Relaxed structures from a DFT study of Nb on Si's site at the Frank partial of interstitial type in Si (Fd-3m)

They can include metastable forms and reference structures, such as a clean host or a free molecule. Learned potentials proposed many of the starting structures, and made any amorphous part.

The defect in the dipole's cell (NbSi623, net moment 1 μB), relaxed in r2SCAN:
624
Lattice="20.0514 -20.3168 -0.0005 20.2121 20.3168 -0.0013 0 0 15.3992" pbc="T T T"
Si 25.365 -12.381 0.021
Si 18.644 -9.777 0.021
Si 14.113 -9.183 0.007
Si 20.893 -9.017 0.039
Si 14.131 -6.787 0.043
Si 25.553 6.783 0.036
Si 18.79 9.032 0.035
Si 25.573 9.174 0
Si 21.041 9.773 0.015
Si 14.333 12.424 0.014
Si 25.381 -10.035 0.056
Si 27.667 -9.494 0.098
Si 27.67 -7.105 0.11
Si 20.919 -6.664 0.076
Si 29.937 -6.507 0.119
Si 23.198 -5.969 0.094
Si 16.364 -5.909 0.067
Si 23.242 -3.592 0.131
Si 16.378 -3.526 0.116
Si 11.798 -2.82 0.12
Si 18.654 -2.741 0.124
Si 21.026 2.752 0.122
Si 27.882 2.827 0.115
Si 23.304 3.531 0.109
Si 16.446 3.61 0.136
Si 23.318 5.911 0.061
Si 16.488 5.988 0.096
Si 9.779 6.572 0.13
Si 18.766 6.679 0.074
Si 12.041 7.159 0.115
Si 12.037 9.544 0.096
Si 14.32 10.078 0.054
Si 29.969 -4.097 0.155
Si 25.53 -2.878 0.154
Si 18.705 -0.367 0.186
Si 20.979 0.378 0.182
Si 14.162 2.898 0.165
Si 9.761 4.173 0.177
Si 25.527 -0.457 0.26
Si 14.173 0.474 0.277
Si 11.915 -0.297 0.425
Si 27.794 0.319 0.396
Si 31.423 1.38 1.446
Si 8.311 -1.347 1.478
Si 6.023 -1.14 1.605
Si 35.855 -1.925 1.748
Si 33.733 -1.119 1.67
Si 5.967 1.123 1.663
Si 33.691 1.136 1.747
Si 3.858 1.955 1.747
Si 22.1 18.346 1.741
Si 19.823 -19.152 1.793
Si 17.569 -15.997 1.845
Si 6.389 -4.776 1.842
Si 8.508 -3.646 1.842
Si 37.908 1.988 1.811
Si 33.312 4.743 1.825
Si 22.135 16.005 1.838
Si 19.953 19.154 1.76
Si 24.126 -16.061 1.876
Si 19.762 -15.204 1.862
Si 13.09 -13.243 1.868
Si 26.447 -13.246 1.945
Si 19.761 -12.875 1.904
Si 15.265 -12.25 1.892
Si 21.994 -12.143 1.923
Si 15.272 -9.891 1.927
Si 10.806 -9.594 1.892
Si 17.499 -9.029 1.948
Si 10.855 -7.212 1.888
Si 33.33 -4.686 1.872
Si 35.631 -4.224 1.875
Si 31.184 3.653 1.852
Si 6.369 4.743 1.901
Si 28.83 7.2 1.885
Si 22.188 9.032 1.944
Si 28.881 9.579 1.889
Si 24.417 9.885 1.922
Si 17.694 12.183 1.905
Si 24.429 12.242 1.887
Si 19.938 12.885 1.898
Si 26.614 13.215 1.866
Si 13.25 13.297 1.931
Si 19.94 15.213 1.858
Si 28.743 -10.425 2.025
Si 22.012 -9.808 1.961
Si 24.287 -9.176 1.983
Si 31.002 -7.468 2.028
Si 24.308 -6.813 2.015
Si 17.515 -6.665 1.987
Si 26.588 -6.189 2.038
Si 12.975 -6.044 1.972
Si 19.777 -5.886 2.004
Si 12.965 -3.604 2.035
Si 19.808 -3.521 2.044
Si 15.224 -2.741 2.048
Si 24.455 2.749 2.042
Si 19.874 3.534 2.042
Si 26.713 3.609 2.028
Si 19.906 5.899 2.002
Si 26.706 6.044 1.967
Si 13.105 6.218 2.043
Si 22.169 6.67 1.983
Si 15.384 6.84 2.017
Si 8.697 7.51 2.039
Si 15.404 9.205 1.98
Si 17.676 9.842 1.952
Si 10.956 10.466 2.023
Si 26.626 -3.782 2.07
Si 28.905 -3.131 2.116
Si 22.096 -2.787 2.059
Si 22.121 -0.41 2.113
Si 17.565 0.423 2.119
Si 17.587 2.802 2.063
Si 10.793 3.161 2.136
Si 13.069 3.808 2.08
Si 15.301 -0.343 2.174
Si 24.389 0.353 2.158
Si 28.817 -0.696 2.398
Si 10.88 0.719 2.425
Si 8.834 -0.074 3.341
Si 30.871 0.09 3.295
Si 5.049 -1.933 3.554
Si 32.526 -1.589 3.584
Si 7.164 1.594 3.585
Si 34.693 1.948 3.634
Si 20.816 -18.344 3.717
Si 2.895 -1.163 3.658
Si 36.856 -1.146 3.677
Si 2.892 1.15 3.687
Si 36.84 1.163 3.679
Si 18.942 18.353 3.691
Si 20.84 -16.002 3.784
Si 23.054 -15.261 3.803
Si 16.471 -15.233 3.776
Si 16.434 -12.913 3.816
Si 23.083 -12.948 3.845
Si 18.646 -12.104 3.832
Si 11.955 -10.256 3.815
Si 9.709 -6.559 3.806
Si 5.188 -4.223 3.759
Si 9.73 -4.166 3.79
Si 32.241 -3.872 3.812
Si 7.45 3.882 3.823
Si 29.953 4.162 3.792
Si 34.512 4.231 3.762
Si 29.979 6.549 3.8
Si 32.123 7.694 3.794
Si 27.736 10.239 3.816
Si 21.047 12.112 3.827
Si 27.783 12.603 3.797
Si 23.262 12.918 3.808
Si 16.612 12.971 3.839
Si 23.23 15.239 3.769
Si 16.645 15.282 3.799
Si 18.864 16.012 3.779
Si 25.361 -12.389 3.871
Si 25.373 -10.045 3.906
Si 18.649 -9.764 3.87
Si 27.656 -9.512 3.947
Si 14.114 -9.181 3.855
Si 20.897 -9.012 3.889
Si 14.132 -6.787 3.892
Si 20.919 -6.661 3.926
Si 23.198 -5.969 3.944
Si 16.365 -5.908 3.916
Si 23.317 5.912 3.912
Si 16.487 5.99 3.946
Si 18.764 6.682 3.922
Si 25.552 6.786 3.888
Si 18.788 9.035 3.882
Si 25.573 9.177 3.851
Si 12.035 9.539 3.945
Si 21.041 9.773 3.866
Si 14.317 10.076 3.901
Si 14.331 12.423 3.859
Si 27.65 -7.13 3.96
Si 29.913 -6.546 3.969
Si 29.929 -4.151 4.008
Si 23.239 -3.593 3.981
Si 16.378 -3.525 3.965
Si 25.525 -2.883 4.004
Si 11.799 -2.822 3.971
Si 18.654 -2.741 3.973
Si 18.703 -0.367 4.035
Si 20.977 0.379 4.03
Si 21.024 2.753 3.972
Si 27.882 2.825 3.96
Si 14.161 2.898 4.015
Si 23.301 3.532 3.959
Si 16.445 3.612 3.986
Si 9.761 4.171 4.027
Si 9.777 6.57 3.979
Si 12.04 7.155 3.965
Si 25.512 -0.461 4.111
Si 14.174 0.474 4.127
Si 27.77 0.31 4.245
Si 11.916 -0.298 4.274
Si 8.312 -1.348 5.329
Si 31.394 1.355 5.288
Si 6.024 -1.141 5.457
Si 33.73 -1.12 5.518
Si 5.978 1.122 5.524
Si 33.677 1.14 5.482
Si 19.772 -19.15 5.619
Si 35.844 -1.943 5.596
Si 3.872 1.955 5.614
Si 37.84 1.979 5.606
Si 22.099 18.347 5.592
Si 19.952 19.156 5.612
Si 24.124 -16.06 5.726
Si 17.566 -15.998 5.697
Si 19.761 -15.207 5.713
Si 13.078 -13.218 5.723
Si 15.262 -12.242 5.743
Si 10.812 -9.602 5.746
Si 10.859 -7.219 5.741
Si 6.389 -4.776 5.694
Si 33.325 -4.726 5.743
Si 35.622 -4.241 5.72
Si 8.508 -3.647 5.692
Si 31.185 3.643 5.687
Si 33.303 4.777 5.693
Si 28.833 7.204 5.735
Si 28.883 9.58 5.741
Si 24.427 12.244 5.738
Si 19.937 12.886 5.748
Si 26.613 13.214 5.718
Si 19.941 15.217 5.707
Si 22.136 16.006 5.689
Si 26.445 -13.249 5.796
Si 19.757 -12.876 5.753
Si 21.99 -12.146 5.773
Si 15.271 -9.886 5.779
Si 22.008 -9.811 5.812
Si 24.283 -9.182 5.833
Si 17.498 -9.026 5.799
Si 17.514 -6.664 5.838
Si 12.976 -6.048 5.823
Si 6.367 4.742 5.751
Si 26.709 6.043 5.815
Si 22.167 6.671 5.833
Si 22.187 9.032 5.794
Si 15.402 9.21 5.832
Si 17.679 9.831 5.809
Si 24.416 9.887 5.773
Si 17.7 12.165 5.769
Si 13.248 13.268 5.79
Si 28.738 -10.433 5.876
Si 30.996 -7.483 5.879
Si 24.302 -6.819 5.866
Si 26.581 -6.2 5.889
Si 19.776 -5.886 5.854
Si 26.614 -3.794 5.92
Si 12.966 -3.606 5.886
Si 19.806 -3.521 5.894
Si 22.093 -2.789 5.909
Si 15.225 -2.742 5.899
Si 24.454 2.747 5.89
Si 17.586 2.802 5.913
Si 19.87 3.537 5.892
Si 26.714 3.607 5.874
Si 13.07 3.808 5.931
Si 19.903 5.903 5.853
Si 13.105 6.218 5.894
Si 15.382 6.843 5.868
Si 8.695 7.505 5.89
Si 10.952 10.455 5.874
Si 28.891 -3.15 5.965
Si 22.112 -0.411 5.961
Si 15.301 -0.344 6.024
Si 17.565 0.423 5.968
Si 24.375 0.351 6.006
Si 10.794 3.161 5.987
Si 28.794 -0.713 6.237
Si 10.885 0.719 6.274
Si 30.844 0.074 7.131
Si 8.842 -0.078 7.191
Si 5.046 -1.931 7.404
Si 32.515 -1.591 7.431
Si 7.178 1.593 7.44
Si 34.681 1.947 7.382
Si 2.891 -1.161 7.508
Si 36.845 -1.145 7.519
Si 2.855 1.152 7.53
Si 36.826 1.164 7.51
Si 18.933 18.355 7.54
Si 20.767 -18.347 7.554
Si 20.834 -16.005 7.635
Si 16.465 -15.235 7.626
Si 5.185 -4.221 7.61
Si 9.731 -4.167 7.64
Si 29.953 4.155 7.631
Si 34.508 4.224 7.608
Si 29.98 6.543 7.649
Si 27.784 12.602 7.647
Si 23.227 15.24 7.621
Si 16.643 15.284 7.649
Si 18.862 16.014 7.627
Si 23.051 -15.265 7.654
Si 23.079 -12.951 7.696
Si 16.43 -12.916 7.664
Si 25.358 -12.392 7.722
Si 18.643 -12.107 7.682
Si 11.957 -10.262 7.678
Si 18.646 -9.766 7.721
Si 14.114 -9.184 7.709
Si 20.894 -9.014 7.74
Si 14.132 -6.789 7.746
Si 9.71 -6.56 7.656
Si 32.236 -3.875 7.665
Si 7.451 3.883 7.673
Si 25.551 6.786 7.735
Si 32.124 7.685 7.661
Si 18.788 9.036 7.742
Si 25.573 9.177 7.7
Si 21.04 9.774 7.717
Si 27.737 10.238 7.667
Si 21.046 12.114 7.677
Si 14.329 12.424 7.725
Si 23.26 12.919 7.66
Si 16.611 12.972 7.693
Si 25.369 -10.049 7.757
Si 27.653 -9.516 7.798
Si 27.646 -7.136 7.811
Si 20.916 -6.663 7.777
Si 29.91 -6.553 7.818
Si 23.194 -5.974 7.795
Si 16.364 -5.909 7.768
Si 23.233 -3.597 7.831
Si 16.378 -3.526 7.817
Si 11.8 -2.822 7.821
Si 18.654 -2.742 7.824
Si 21.021 2.752 7.819
Si 27.877 2.82 7.807
Si 23.297 3.531 7.806
Si 16.446 3.612 7.836
Si 23.317 5.911 7.76
Si 16.487 5.99 7.796
Si 9.778 6.571 7.831
Si 18.764 6.682 7.777
Si 12.041 7.156 7.816
Si 12.035 9.54 7.798
Si 14.317 10.078 7.759
Si 29.923 -4.161 7.856
Si 25.518 -2.89 7.854
Si 18.702 -0.368 7.886
Si 20.975 0.378 7.882
Si 14.162 2.899 7.865
Si 9.762 4.173 7.877
Si 25.495 -0.467 7.955
Si 14.175 0.474 7.978
Si 11.917 -0.298 8.125
Si 27.747 0.299 8.079
Si 31.356 1.341 9.108
Si 8.314 -1.349 9.178
Si 33.641 1.139 9.217
Si 6.027 -1.14 9.304
Si 35.836 -1.921 9.446
Si 33.711 -1.116 9.369
Si 5.97 1.122 9.364
Si 3.862 1.955 9.449
Si 22.093 18.35 9.44
Si 19.744 -19.149 9.472
Si 17.557 -16.005 9.547
Si 6.389 -4.776 9.543
Si 8.508 -3.647 9.541
Si 37.804 1.978 9.455
Si 31.171 3.624 9.531
Si 22.13 16.008 9.54
Si 19.944 19.158 9.462
Si 24.126 -16.061 9.575
Si 19.753 -15.212 9.563
Si 13.088 -13.265 9.583
Si 26.446 -13.247 9.646
Si 19.752 -12.882 9.604
Si 15.259 -12.259 9.596
Si 21.986 -12.15 9.624
Si 15.269 -9.898 9.631
Si 10.809 -9.6 9.599
Si 10.857 -7.216 9.593
Si 33.327 -4.686 9.61
Si 35.626 -4.222 9.565
Si 6.369 4.743 9.601
Si 33.304 4.714 9.564
Si 28.831 7.196 9.584
Si 22.188 9.031 9.643
Si 28.882 9.576 9.591
Si 24.417 9.886 9.622
Si 17.693 12.185 9.632
Si 24.428 12.242 9.587
Si 19.935 12.889 9.598
Si 26.613 13.215 9.567
Si 13.246 13.298 9.65
Si 19.934 15.219 9.559
Si 28.741 -10.427 9.728
Si 22.005 -9.816 9.662
Si 24.279 -9.186 9.684
Si 17.496 -9.033 9.65
Si 30.999 -7.471 9.733
Si 24.296 -6.826 9.717
Si 17.513 -6.669 9.689
Si 26.574 -6.208 9.739
Si 12.975 -6.046 9.673
Si 19.774 -5.889 9.706
Si 12.966 -3.605 9.736
Si 19.806 -3.524 9.745
Si 15.225 -2.742 9.749
Si 24.448 2.746 9.735
Si 19.874 3.534 9.743
Si 26.703 3.607 9.717
Si 19.906 5.899 9.703
Si 26.705 6.042 9.662
Si 13.105 6.219 9.745
Si 22.169 6.67 9.682
Si 15.384 6.841 9.719
Si 8.697 7.509 9.741
Si 15.404 9.206 9.684
Si 17.675 9.844 9.666
Si 10.955 10.463 9.727
Si 26.602 -3.809 9.77
Si 28.873 -3.17 9.809
Si 22.092 -2.79 9.76
Si 22.114 -0.412 9.814
Si 17.566 0.423 9.82
Si 17.588 2.801 9.763
Si 10.794 3.162 9.837
Si 13.07 3.808 9.781
Si 15.302 -0.343 9.875
Si 24.378 0.35 9.86
Si 28.748 -0.751 10.051
Si 10.882 0.72 10.124
Si 30.802 -0.013 10.89
Si 8.836 -0.074 11.04
Si 5.048 -1.931 11.25
Si 34.57 1.753 11.21
Si 7.167 1.594 11.284
Si 20.777 -18.346 11.389
Si 32.61 -1.467 11.381
Si 2.894 -1.161 11.352
Si 36.853 -1.152 11.378
Si 2.862 1.152 11.371
Si 36.785 1.151 11.362
Si 18.939 18.35 11.393
Si 20.84 -16.004 11.48
Si 16.446 -15.291 11.491
Si 23.056 -15.261 11.502
Si 16.415 -12.958 11.515
Si 23.084 -12.947 11.545
Si 18.63 -12.128 11.533
Si 11.957 -10.267 11.525
Si 9.707 -6.556 11.505
Si 5.186 -4.221 11.458
Si 9.73 -4.164 11.49
Si 32.284 -3.77 11.54
Si 7.451 3.883 11.522
Si 29.941 4.134 11.47
Si 34.508 4.083 11.466
Si 29.975 6.527 11.498
Si 32.118 7.675 11.498
Si 25.573 9.174 11.55
Si 27.736 10.237 11.516
Si 21.048 12.112 11.524
Si 27.783 12.602 11.496
Si 23.262 12.918 11.508
Si 23.228 15.24 11.468
Si 16.621 15.338 11.524
Si 18.858 16.014 11.48
Si 25.364 -12.384 11.572
Si 25.379 -10.038 11.607
Si 18.639 -9.782 11.571
Si 27.664 -9.498 11.649
Si 14.113 -9.186 11.557
Si 20.889 -9.022 11.59
Si 14.131 -6.789 11.595
Si 20.914 -6.668 11.627
Si 23.194 -5.974 11.645
Si 16.364 -5.91 11.618
Si 27.871 2.823 11.644
Si 23.318 5.91 11.611
Si 16.488 5.988 11.646
Si 18.766 6.679 11.625
Si 25.552 6.783 11.586
Si 18.79 9.032 11.588
Si 12.037 9.544 11.648
Si 21.041 9.772 11.565
Si 14.319 10.079 11.606
Si 14.331 12.426 11.569
Si 16.602 13.012 11.555
Si 27.665 -7.111 11.662
Si 29.931 -6.513 11.669
Si 29.964 -4.106 11.707
Si 23.236 -3.596 11.682
Si 16.377 -3.527 11.667
Si 25.522 -2.884 11.704
Si 11.799 -2.82 11.67
Si 18.654 -2.742 11.674
Si 18.704 -0.368 11.737
Si 20.978 0.378 11.734
Si 21.026 2.751 11.672
Si 14.162 2.898 11.715
Si 23.304 3.53 11.659
Si 16.446 3.61 11.686
Si 9.761 4.173 11.727
Si 9.779 6.572 11.68
Si 12.041 7.158 11.666
Si 25.514 -0.462 11.808
Si 14.174 0.474 11.827
Si 27.777 0.308 11.931
Si 11.915 -0.297 11.975
Si 31.245 1.272 12.809
Si 8.31 -1.346 13.027
Si 6.022 -1.14 13.154
Si 33.75 -0.473 13.215
Si 5.967 1.123 13.214
Si 19.756 -19.147 13.303
Si 35.708 -1.75 13.293
Si 3.859 1.956 13.297
Si 37.812 1.964 13.288
Si 22.102 18.348 13.287
Si 19.956 19.158 13.306
Si 24.126 -16.06 13.424
Si 17.576 -16.019 13.398
Si 19.766 -15.213 13.413
Si 13.082 -13.22 13.435
Si 15.272 -12.256 13.446
Si 10.806 -9.596 13.443
Si 10.856 -7.214 13.439
Si 6.388 -4.775 13.392
Si 33.328 -4.697 13.443
Si 35.583 -4.093 13.418
Si 8.507 -3.644 13.391
Nb 33.473 2.189 13.357
Si 31.12 3.556 13.383
Si 33.298 4.768 13.395
Si 28.832 7.195 13.432
Si 28.882 9.575 13.439
Si 24.428 12.242 13.436
Si 19.938 12.884 13.445
Si 26.613 13.215 13.416
Si 19.94 15.212 13.403
Si 22.134 16.006 13.387
Si 26.448 -13.245 13.495
Si 19.756 -12.883 13.452
Si 21.991 -12.146 13.472
Si 15.269 -9.894 13.479
Si 22.012 -9.81 13.511
Si 24.288 -9.174 13.533
Si 17.497 -9.033 13.499
Si 17.514 -6.669 13.538
Si 12.975 -6.045 13.522
Si 6.369 4.744 13.45
Si 26.707 6.038 13.513
Si 22.169 6.67 13.532
Si 22.188 9.032 13.493
Si 15.404 9.206 13.531
Si 17.677 9.838 13.508
Si 24.417 9.885 13.472
Si 17.697 12.177 13.467
Si 13.252 13.292 13.491
Si 28.744 -10.423 13.577
Si 31.004 -7.462 13.58
Si 24.312 -6.81 13.566
Si 26.593 -6.18 13.589
Si 19.775 -5.888 13.555
Si 26.633 -3.771 13.619
Si 12.965 -3.604 13.585
Si 19.807 -3.523 13.595
Si 22.094 -2.789 13.61
Si 15.224 -2.742 13.598
Si 24.459 2.746 13.59
Si 17.588 2.801 13.613
Si 19.874 3.533 13.593
Si 26.719 3.602 13.572
Si 13.07 3.808 13.631
Si 19.906 5.899 13.552
Si 13.105 6.218 13.594
Si 15.383 6.84 13.567
Si 8.698 7.512 13.59
Si 10.956 10.471 13.575
Si 28.915 -3.11 13.663
Si 22.12 -0.412 13.664
Si 15.301 -0.343 13.724
Si 17.565 0.422 13.669
Si 24.388 0.35 13.71
Si 10.793 3.161 13.686
Si 28.842 -0.666 13.934
Si 10.881 0.72 13.974
Si 30.915 0.145 14.84
Si 8.836 -0.075 14.889
Si 5.046 -1.931 15.101
Si 32.638 -1.463 15.051
Si 7.167 1.594 15.133
Si 20.77 -18.345 15.239
Si 2.891 -1.161 15.205
Si 36.877 -1.172 15.211
Si 2.857 1.153 15.219
Si 18.959 18.333 15.232
Si 20.842 -16.003 15.335
Si 16.449 -15.279 15.312
Si 5.186 -4.221 15.308
Si 9.729 -4.163 15.338
Si 32.284 -3.761 15.332
Si 37.008 1.121 15.276
Si 34.856 1.756 15.335
Si 29.956 4.145 15.348
Si 34.527 4.073 15.329
Si 29.973 6.534 15.349
Si 27.783 12.602 15.345
Si 23.229 15.239 15.317
Si 16.624 15.336 15.321
Si 18.867 16.001 15.326
Si 23.058 -15.26 15.353
Si 16.425 -12.949 15.367
Si 23.086 -12.945 15.394
Si 18.638 -12.122 15.381
Si 11.953 -10.256 15.367
Si 9.707 -6.556 15.353
Si 7.45 3.883 15.372
Si 32.111 7.69 15.362
Si 27.736 10.237 15.364
Si 21.048 12.113 15.375
Si 23.262 12.918 15.357
Si 16.604 13.01 15.375
